* Ca2O6PaTm (space group R3): r2SCAN shifted to the HSE06 gap zero-frequency electronic refractive index 1.88, optical permittivity ε_opt 3.55, index of refraction n for 589 nm light 1.91, static electronic birefringence 0.016, 589 nm birefringence 0.016, Abbe value 45
* FePt2Sc (space group P4/mmm): r2SCAN DOS at E_F 0.34 per eV per atom
* B2Ba3Rh7 (space group R-3m): r2SCAN stiffness matrix element C11 193 GPa, stiffness matrix element C12 74.3 GPa, stiffness matrix element C13 75.6 GPa, stiffness matrix element C33 181 GPa, stiffness matrix element C44 26.4 GPa, stiffness matrix element C14 3.4 GPa
* B3Mn8Si2 (space group Pmmn): r2SCAN Fermi-level DOS projected onto Mn 3d orbitals (per eV per Mn atom) 0.48, Fermi-level DOS projected onto Si 3p orbitals (per eV per Si atom) 0.16, Fermi-level DOS projected onto B 2p orbitals (per eV per B atom) 0.098
* double perovskite MnO6Sr2U: r2SCAN+U saturation magnetization 0.41 T
* Li2S2SeU (space group C2/m): r2SCAN spin polarization P of the electric current 100 %
* BiFeVO5 (space group P-1): r2SCAN+U Pugh ratio (K/G) 1.80, longitudinal speed of sound 4.11 km/s, sound velocity v_T (shear mode) 2.32 km/s, average acoustic velocity 2.58 km/s, Debye temperature θ_D 320 K, theoretical minimum κ_L 0.85 W/(m·K)
* SrAu2Sn2 (space group P4/nmm): r2SCAN hyperbolic bandwidth 0.00 eV, mean interband ε″ (800–2500 nm) 29
* Sc2Co2Ge (space group C2/c): r2SCAN Fermi-level DOS projected onto Sc 3d orbitals (per eV per Sc atom) 0.38, Fermi-level DOS projected onto Co 3d orbitals (per eV per Co atom) 0.34, Fermi-level DOS projected onto Ge 4s orbitals (per eV per Ge atom) 0.014, Fermi-level DOS projected onto Ge 4p orbitals (per eV per Ge atom) 0.20
* CrMnPtZn (space group F-43m): r2SCAN μ_Cr -3.20 Bohr magnetons, μ_Mn 3.89 Bohr magnetons, μ_Pt 0.23 Bohr magnetons
* IrTi2Zn (space group P4/mmm): r2SCAN (remark: metallic, and in good metals electrons carry most of the heat) Pugh ratio (K/G) 3.23, longitudinal speed of sound 5.10 km/s, sound velocity v_T (shear mode) 2.39 km/s, average acoustic velocity 2.69 km/s, Debye temperature θ_D 325 K, theoretical minimum κ_L 0.90 W/(m·K)
* ordered Ba0.25Sr0.75 (space group P4/mmm): r2SCAN first-neighbor distance r(Ba–Sr) 4.22 Å, closest Sr–Sr contact distance 4.22 Å
* LiMgPd4Sn2 (space group R-3m): r2SCAN interband contribution to ε_2 at 3 eV 5.2, interband contribution to ε_2 at 5 eV 5.8
* Ca5FeO6 (space group C2/m): r2SCAN+U mean Fe spin magnetic moment including the spin polarization it induces 4 Bohr magnetons
* CF2NO2P (space group I-4): r2SCAN+rVV10 m_e* in the ab plane 12 m_0, electron mass parallel to the c-axis 5.9 m_0
* ordered GaSb0.5P0.5 (space group P-4m2): r2SCAN+rVV10 first-neighbor distance r(Ga–P) 2.41 Å, first-neighbor distance r(Ga–Sb) 2.59 Å
* Ca2Pd3Sb (space group R-3m): r2SCAN size of the Pd NMR quadrupolar coupling C_Q 115 MHz, highest nuclear quadrupole resonance frequency of palladium 34.6 MHz, V_zz at the Sb nucleus 8.09 ×10²¹ V/m², antimony electric field gradient (EFG) asymmetry parameter 0.00, size of the Sb NMR quadrupolar coupling C_Q 106 MHz, highest nuclear quadrupole resonance frequency of antimony 31.9 MHz
* GeInPdPt4 (space group P4/mmm): r2SCAN volume-specific absorption cross-section σ_abs/V of a small sphere in H₂O (400–700 nm) 14 μm²/μm³, volume-specific absorption cross-section σ_abs/V of a small sphere in H₂O (700–1350 nm) 3.9 μm²/μm³
* FeSbSe (space group P21/c): r2SCAN hole effective mass along the b axis 1.5 m_0, hole mass 7° off the ab-plane normal 1.6 m_0, effective mass of holes at 7° to the a-axis 2.4 m_0
* Br8CsNa2W (space group P-1): r2SCAN+U+rVV10 magnitude of the W spin magnetic moment with spin-orbit coupling 0.76 Bohr magnetons, total spin moment M_spin with spin–orbit coupling (SOC) 0.97 μB per formula unit
* Ag3F18Sb2 (space group P21/c): r2SCAN+rVV10 average net Bader charge per Ag atom 1.51 e, average net Bader charge per Sb atom 3.40 e, average net Bader charge per F atom -0.63 e
* AgIn3Zr4 (space group I4/mmm): r2SCAN K_0 103 GPa
* MnSb4S7 (space group C2/m): r2SCAN+rVV10 formation enthalpy -0.43 eV/atom
* CdO6RuTe (space group P-31c): r2SCAN Cd 4d electron count per atom (filled states) 9.9, VBM-referenced center of mass of the occupied Cd 4d partial DOS -7.60 eV, Ru 4d electron count per atom (filled states) 5.8, VBM-referenced center of mass of the occupied Ru 4d partial DOS -3.70 eV, Te 5s electron count per atom (filled states) 0.8, VBM-referenced center of mass of the occupied Te 5s partial DOS -10.66 eV